DFT results

[r²SCAN] cubic Mo (molybdenum) [Im-3m], pair of substitutional manganese (replacing molybdenum) and interstitial nitrogen atoms, 108-site supercell, pair separation 3.52 Å, 2 common host neighbors, N coordinated by 6 Mo (remark: the functionals find different magnetic states; this functional magnetizes the host in some of these cells, perhaps spuriously): magnetic moment of Mn = 3.52 μB, magnetic moment of N = 0.01 μB
[HSE06 ΔSCF on r2SCAN+rVV10 geometries] am-HfO2 with a surface OH concentration of 6.7 per nm², F atom (bonded to S; F-S 1.57 Å; one of 2 alike) of intact adsorbed SF4, coverage = 0.84/nm2 (remark: not checked against measurements; one small patch, and a learned potential made the glass; less sure, as electrons probably drifted into a level that the hole pulls down): core-level F 1s binding-energy shift (relative to F bonded to S in gaseous SF4, F-S 1.56 Å) = -1.98 eV
[HSE] vacant In site close to the coherent, pseudomorphic In0.5Ga0.5As/InP(001) interface, 3.7 Å inside the InP layer from interface no. 1, 4-fold P coordination (remark: one site in one model; a metastable level; the defect moves or rebonds away from this site; not converged with the cell's size; this method missed its lab check): transition level above valence band of In0.5Ga0.5As (-1/-2) = 0.47 eV, transition level below conduction band of In0.5Ga0.5As (-1/-2) = 0.04 eV, transition level above valence band of InP (-1/-2) = 0.93 eV, transition level below conduction band of InP (-1/-2) = 0.39 eV
[RPBE on r2SCAN geometries] tetragonal Ti2N (dititanium nitride) [P4_2/mnm], vacancy-mediated sodium diffusion, occupying the Ti lattice site, associated with a missing Ti atom (remark: not checked against measurements; activation energies built on it missed their lab check): migration barrier (along [001]) = 2.24 eV, upper bound on the migration barrier (in all three dimensions) = 2.49 eV, top of the highest hop in which the guest moves (above the lowest guest-vacancy pair) = 0.78 eV
[PBE0-D3(BJ)//ωB97X-D3(BJ)] gas-phase dissociative electron attachment e⁻ + RuH(hfac)(CO)2 → RuH(hfac)(CO)⁻ + CO, hfac: hexafluoroacetylacetonato (remark: not checked against measurements): thermochemical threshold energy at 0 K = 0.00 eV
[DD-PBE0] interstitial H in amorphous In-Ge oxide (In:Ge = 5:1) (remark: a learned potential made the glass; not checked against measurements; some of its traps are shallow in r2SCAN, and may ionise in a larger cell): standard deviation over samples of the transition level (+1/-1, between each charge's most stable site) = 0.17 eV
[GGA-PBEsol] a single Na adatom on monolayer 1T-PtSe2 (remark: the same calculation in r2SCAN+rVV10 missed its lab check on barriers): hopping diffusion barrier in the easiest direction = 0.098 eV
[HSE] GaAs (gallium(III) arsenide), rhodium-on-gallium substitution, charge-state-specific ground-state geometry (remark: the spin is unsure): transition level above the valence band top at a hydrostatic volume change of -1.5% (+1/0) = 0.356 eV, transition level above the valence band top at a hydrostatic volume change of +1.5% (+1/0) = 0.355 eV, transition level above the valence band top at -2% biaxial strain in the (001) plane in the most favourable orientation (+1/0) = 0.323 eV, transition level above the valence band top at +2% biaxial strain in the (001) plane in the most favourable orientation (+1/0) = 0.158 eV, transition level above the valence band top at -1% strain under uniaxial stress along [110] in the most favourable orientation (+1/0) = 0.278 eV, transition level above the valence band top at +1% strain under uniaxial stress along [110] in the most favourable orientation (+1/0) = 0.340 eV
[LAK on r2SCAN geometries] F-43m BAs with [C_B] = 2.3×10²¹ cm⁻³ (6.25% of B sites), non-SOC calculation, ordered array of neutral impurities, host at its undoped r2SCAN lattice constants (remark: the same calculation in HSE06 missed its lab check): theoretical change in the band gap (undoped host with as many electrons in jellium) = -0.019 eV, optical effective mass (undoped host with as many electrons in jellium) = 0.419 m_e, unscreened plasma energy (undoped host with as many electrons in jellium) = 2.74 eV
[HSE06-D3(BJ)//r2SCAN+rVV10 with a ωB97M-V cluster correction] otherwise H-covered Si(001)-2×1, reaction Ga(CH3)2* + H* → GaCH3* + CH4(g) (elimination from an adsorbed fragment; the group's CH3 leaves with the other site's H, and its Ga atom bonds to that site) at the two atoms of one dimer (Si-Ga(CH3)2 and Si-H), 2.36 nm² cell (remark: not checked against measurements): activation barrier = 2.31 eV, reverse barrier (from the adsorbed products) = 1.37 eV
[PBEsol on r2SCAN+rVV10 geometries] a free-standing (101) film of 6 cation layers cut from tetragonal (P42/nmc) Hf0.5Zr0.5O2, indexed on a 3.6 × 3.6 × 5.2 Å cell, Hf and Zr in alternate planes, 1×2 cell, bare, doped with 1 Si for Hf per 90 Å² cell, dopants in the middle layers (remark: not checked against measurements; its sign can depend on which middle layer the dopants took): change on doping in the vacuum-level step (face with the higher vacuum level before doping minus face with the lower vacuum level before doping) = -0.02 eV
[rev-vdW-DF2] C–H bond cleavage in adsorbed 1,3-cyclohexadiene to give cyclo[CH2CHCHCHCHCH]* and H* on Ir(100), chd: 1,3-cyclohexadiene: C-H distance in the transition state (breaking bond) = 1.39 Å, magnitude of the transition state's imaginary frequency (rigid slab) = 609 cm-1, net Bader charge on the adsorbate in the transition state = -0.05 e, zero-point correction to the forward barrier = -0.11 eV